Compound, Space group, Theory, Electron effective mass m* [m_0]
Zn5S2Se2Te, Imm2, AK13, 0.24